compound, symmetry, theory, result
Ca4Pd4Ga3, C2/c, r2SCAN meta-GGA, average Ca Bader charge 1.37 e; average Pd Bader charge -1.20 e; average Ga Bader charge -0.23 e
Ag12Ga6Sn, R-3, r2SCAN meta-GGA, average Ag Bader charge -0.11 e; average Ga Bader charge 0.18 e; average Sn Bader charge 0.26 e
Sr2MgAu2, Immm, r2SCAN meta-GGA, average Sr Bader charge 1.32 e; average Mg Bader charge 1.06 e; average Au Bader charge -1.85 e
Ba2ZnHfS5, Cmc2_1, r2SCAN+rVV10, average Ba Bader charge 1.48 e; average Zn Bader charge 0.91 e; average Hf Bader charge 2.26 e; average S Bader charge -1.23 e
ordered Hf0.5Zr0.5TaSi, I4mm, r2SCAN meta-GGA, average Hf Bader charge 1.40 e; average Zr Bader charge 1.41 e; average Ta Bader charge 0.36 e; average Si Bader charge -1.76 e
ordered W0.5Mo0.5Co3, Pmm2, r2SCAN meta-GGA, average W Bader charge 0.64 e; average Mo Bader charge 0.64 e; average Co Bader charge -0.21 e
Ba2Pt3InGa4, P-4m2, r2SCAN meta-GGA, average Ba Bader charge 1.28 e; average Pt Bader charge -1.26 e; average In Bader charge 0.10 e; average Ga Bader charge 0.28 e
AgTe5, Cm, r2SCAN+rVV10, average Ag Bader charge 0.15 e; average Te Bader charge -0.03 e
MgAu2Al2, Pmmn, r2SCAN meta-GGA, average Mg Bader charge 1.62 e; average Au Bader charge -2.48 e; average Al Bader charge 1.67 e
CsTmP4O12·6H2O, C2/c, r2SCAN meta-GGA, average Cs Bader charge 0.91 e; average Tm Bader charge 2.37 e; average H Bader charge 0.64 e; average P Bader charge 3.87 e; average O Bader charge -1.47 e
stoiberite (Cu5V2O10), -, r2SCAN meta-GGA, average Cu Bader charge 1.22 e; average V Bader charge 2.26 e; average O Bader charge -1.06 e
Ba3Mg7Au4, C2/m, r2SCAN meta-GGA, average Ba Bader charge 1.13 e; average Mg Bader charge 1.06 e; average Au Bader charge -2.71 e
ZnGaON, Pmc2_1, r2SCAN meta-GGA, average Zn Bader charge 1.18 e; average Ga Bader charge 1.74 e; average O Bader charge -1.32 e; average N Bader charge -1.60 e
TaNbO5, P21/c, r2SCAN meta-GGA, average Ta Bader charge 2.90 e; average Nb Bader charge 2.99 e; average O Bader charge -1.18 e
Ce4O3Cl4, Pmm2, r2SCAN+U, average Ce Bader charge 1.85 e; average O Bader charge -1.34 e; average Cl Bader charge -0.80 e
K3Y2BiO6, C2/m, r2SCAN meta-GGA, average K Bader charge 0.81 e; average Y Bader charge 2.17 e; average Bi Bader charge 1.76 e; average O Bader charge -1.42 e